First-principles data

beta-SrHN
functional: DFT-PBEsol
cell volume per atom: 13.5 Å^3/atom

La5RuTe4 (space group I4/m)
functional: DFT-r2SCAN
cell volume per atom: 33.6 Å^3/atom